Computed values

TiSiC2 (P3m1, #156), (11-20)-oriented surface, 6.4 Å thick film | HSE06 | E_vac − E_CBM 3.25 eV
Ag-In compound Ag3In (Cmmm, #65), Zn on the Ag site (Zn_Ag) (site 2 of 2), +0.5% biaxial strain in the (110) plane, 1/24 doping | GGA-PBEsol | mean density of states in a window of roughly ±0.4 eV centred on E_F 0.293 states/eV per atom
NaLiSe (F-43m) | GGA-PBE | length of lattice vector a 6.493 Å | density 2.643 g/cm³ | mean nearest-neighbour (NN) spacing 2.811 Å | closest atom–atom distance 2.811 Å
AlTaO4 (I41md), neutral Ta-on-Al antisite, 36-atom cell | HSE06@PBE | theoretical widest DOS gap near the Fermi level E_F 3.273 eV | theoretical E_LUMO − E_HOMO 1.018 eV
SnGe2SeTe2 (P3m1, #156), Sb on the Se site (Sb_Se), 1/4 substitution | LAK (remark: doubtful: it includes the strain energy of another functional's geometry) | substitutional energy 1.16 eV
hafnium vanadium nitride HfVN2 (Pmmn, #59), (001)-oriented surface, 5.1 Å thick film | r²SCAN | vacuum work function 3.78 eV
cubic manganese hexafluorozirconate, neutral vacant Mn site (Va_Mn), 32-atom supercell, referenced to the pure elements | optB88-vdW (remark: doubtful: it includes the strain energy of another functional's geometry) | formation enthalpy 5.82 eV
Li-La-Ag compound LiLaAg2 (P4/mmm, #123) | LAK | mean density of states in a window of roughly ±0.4 eV centred on E_F 0.580 states/eV per atom
TaNbN2 (P-6), C substituting for N, 1 in 18 | MACE-MPA-0 (machine-learned potential) | substitutional energy 1.85 eV
Hf2SSe2Te (P3m1, #156), neutral vacant S site (Va_S), 24-atom supercell, referenced to the pure elements | r2SCAN+D3(BJ) | formation enthalpy 4.98 eV
indium gallium aluminum oxide InGaAl2O6 (P-3m1, #164), (10-10)-oriented surface, 11.0 Å thick film | GGA-PBE (remark: doubtful: it includes the strain energy of another functional's geometry) | surface energy γ 0.95 J m⁻²
perovskite-type ScRh3B, neutral Sc antisite on the Rh site (Sc_Rh), 40-atom supercell, referenced to the pure elements | GGA-PBEsol (remark: doubtful: it includes the strain energy of another functional's geometry) | formation enthalpy 0.18 eV
chromium palladium cobalt oxide CrPd3Co2O6 (C2/m, #12), (010)-oriented surface, 4.3 Å thick film | GGA-PBEsol | vacuum work function 4.54 eV
B2NAs (C2/m, #12) | PET-OMAD-S (machine-learned potential) (remark: doubtful: it relaxed to a cell whose proportions differ from the given one's by over 8%) | volume per atom 10.6 Å³/atom
calcium zirconate (P3m1, #156) | rigid-ion Morse (force field) | elastic tensor component C11 221.2 GPa | elastic tensor component C12 272.8 GPa | elastic tensor component C13 94.09 GPa | elastic tensor component C33 141.3 GPa | elastic tensor component C44 81.70 GPa
Al4PAs2Sb (R3m, #160), Si on the Sb site (Si_Sb), 1/4 substitution | HSE06 (remark: doubtful) | net spin magnetic moment per cell 0.000 μ_B | maximum spin magnetic moment on a single atom 0.000 μ_B